Tl2BaTe2 (space group P-3m1) was studied in HSE06, where its calculated Eg^dir equals 2.08 eV and its calculated band gap including spin-orbit coupling equals 1.69 eV.